First-principles data

According to r2SCAN+rVV10, Al/Cu(111) (single adatom, B step, triangular microfacet) (remark: the adatom is metastable, as it's lower once it enters or rearranges the surface) has a distance to the closest Cu atom at the foot of the step of 2.43 angstrom, an atoms-in-molecules (Bader) charge at the step foot of 1.09 e and an unsigned Hirshfeld atomic spin moment at the foot of the step of 0.00 Bohr magnetons.